formula & system & method & remark & ²H quadrupole coupling C_Q (eQV_zz/h) [MHz] & EFG asymmetry parameter η \\
\hline
InGaZnO4 in the amorphous state & H atom (neighbours Zn at 1.62 Å (which has 3 O), In at 1.91 Å (4 O); nearest O at 2.45 and 2.58 Å) at an O vacancy holding one H (charge -1; as H on metal; the missing O was bonded to 1 In, 1 Ga and 1 Zn; nearest metals Ga at 1.4 Å, In at 1.7 Å, Zn at 2.2 Å, Zn at 3.3 Å and In at 3.5 Å) & HSE06 on r2SCAN geometries & such values missed their lab check, which had only other elements; a learned potential made the glass; metals trap two of the electrons, and in HSE06 such forms are almost never as stable as charge +1 & 0.096 & 0.03 \\